compound	symmetry	theory	remark	result
monoclinic SiBr2Cl4	C2, no. 5	r2SCAN+rVV10	-	calculated Kane energy parameter of the lowest vertical band-to-band transition 2.58 eV
Ca2ScP2F	P-3m1	DFT-r2SCAN	without LO-TO splitting	top zone-centre optical mode 348 cm^-1
tetragonal LiAl2	I4/mmm, no. 139	DFT-r2SCAN	-	formation energy -0.08 eV/atom
hexagonal Ni6Si2B	P-62m, no. 189	DFT-PBE	-	net spin moment 0.00 μ_B/atom
trigonal Mg2ZnF6	P321, no. 150	DFT-r2SCAN	-	theoretical density 3.85 g/cm^3; atomisation energy per atom 4.53 eV/atom
orthorhombic ScSCl	Pmmn, no. 59	DFT-r2SCAN	-	clamped-ion dielectric permittivity ε(∞) 4.92
rhombohedral KPd3IrTe5	R3m, no. 160	r2SCAN+rVV10	-	formation energy -0.42 eV/atom
rhombohedral CaLa3P2Te2	R-3m, no. 166	PBEsol with the coupling to phonons	-	Sommerfeld coefficient 4.30 mJ/(mol K²)